Calculated properties

gaseous ZnMe(NC4H8), name: methyl(pyrrolidino)zinc by binary-encounter-Bethe (BEB) theory on Hartree-Fock orbitals with an ωB97M-V threshold (remark: this method missed its lab check) => σ_max (total electron-impact ionization) 18.0 Å²
gaseous Zn(OEt), name: ethoxozinc by binary-encounter-Bethe (BEB) theory on Hartree-Fock orbitals with an ωB97M-V threshold (remark: this method missed its lab check) => σ_max (total electron-impact ionization) 9.80 Å²
gaseous FeCpMe(CO), name: carbonyl(cyclopentadienyl)(methyl)iron by binary-encounter-Bethe (BEB) theory on G0W0 levels//ωB97X-D3(BJ) (remark: not checked against measurements) => σ_max (total electron-impact ionization) 22.2 Å², electron energy E_max at peak ionization cross section 81 eV
gaseous FeCpMe(CO)2, name: dicarbonyl(cyclopentadienyl)(methyl)iron by binary-encounter-Bethe (BEB) theory on Hartree-Fock orbitals with an ωB97M-V threshold (remark: not checked against measurements) => σ_max (total electron-impact ionization) 21.3 Å², electron energy E_max at peak ionization cross section 88 eV